Simulation summary

Crystal  Space group  Functional  Atomic volume [Å3/atom]
Pd2Ag2Zn  I4/mmm, No. 139  GGA-PBEsol  15.0